Zr4NiGe (1 0 0) (I422), 13.0-Å-thick slab by HSEsol -> theoretical band gap 0.00 eV
plutonium trichloride (0001) (P63/m), 4.2-Å-thick slab by GGA-PBEsol (remark: doubtful) -> theoretical band gap 0.00 eV
WCoPt2 (I4/mmm), (100) surface, 5.7 Å film by HSE -> theoretical band gap 0.00 eV
Hf2ZrNiPd3As4 (Cm) by HSE -> theoretical band gap 0.60 eV